DFT results

formula & case & method & result \\
\hline
gaseous SnF3I⁻ & doublet, anion of: trifluoroiodotin & ωB97X-D3(BJ) & length of the shortest bond between central Sn and ligand F 1.956 Å; center-to-ligand d$_{max}$(Sn–F) 1.989 Å; distance between the tin and iodine atoms 2.912 Å; smallest fluorine–tin–fluorine angle 97 °; maximum F–Sn–F valence angle 98 °; minimum bond angle θ(F–Sn–I) 100 ° \\
gaseous SnF4(NHMe2)⁻ & doublet, anion of: (dimethylamine)tetrafluorotin & ωB97X-D3(BJ) & length of the shortest bond between central Sn and ligand F 2.019 Å; center-to-ligand d$_{max}$(Sn–F) 2.040 Å; distance between the tin and nitrogen atoms 2.302 Å; smallest fluorine–tin–fluorine angle 88 °; maximum F–Sn–F valence angle 163 °; minimum bond angle θ(F–Sn–N) 77 ° \\
gaseous SnF2(NH2)⁻ & singlet, anion of: amidodifluorotin & ωB97X-D3(BJ) & length of the shortest bond between central Sn and ligand F 2.015 Å; center-to-ligand d$_{max}$(Sn–F) 2.028 Å; distance between the tin and nitrogen atoms 2.105 Å; F–Sn–F angle 95 °; minimum bond angle θ(F–Sn–N) 91 °; widest F–Sn–N angle 96 ° \\